ZrLaBr₂ (R3m) (-1% biaxial strain parallel to (0001)) was studied in DFT-LDA (remark: doubtful: the average over energy may be far from the value at the Fermi level itself, and can even change the other way), where its density of states N(E) averaged over approximately E_F ± 0.2 eV equals 1.087 states/eV per atom.
Within DFT (r2SCAN), NbZrPb₂O₆ (P4/mmm) (at a pressure of 4 GPa) is found to have a density of states N(E) averaged over approximately E_F ± 0.2 eV of 0.433 states/eV per atom.
Pt₂HfSe₆ (P-3m1) (under uniaxial strain of +1% in the [1-100] direction, other dimensions fixed) was studied in vdW-DF, where its density of states N(E) averaged over approximately E_F ± 0.2 eV equals 0.112 states/eV per atom.
Within DFT (PBEsol), In2NAs (R3m) is found to have a density of states N(E) averaged over approximately E_F ± 0.2 eV of 0.160 states/eV per atom.
Ru₂N (I4₁/amd) was studied in rev-vdW-DF2, where its density of states N(E) averaged over approximately E_F ± 0.2 eV equals 1.196 states/eV per atom.
TaMo2 (Fmmm) was studied in DFT (r2SCAN), where its density of states N(E) averaged over approximately E_F ± 0.2 eV equals 0.505 states/eV per atom and its mean Fermi velocity ⟨v_F⟩ equals 7.541 10⁵ m/s.
Nb₂TaN₃ (I4/mmm) was studied in DFT (PBEsol), where its density of states N(E) averaged over approximately E_F ± 0.2 eV equals 0.460 states/eV per atom.
Within DFT (PBE), KLaSn2Se6 (P4/mmm) is found to have a density of states N(E) averaged over approximately E_F ± 0.2 eV of 0.292 states/eV per atom.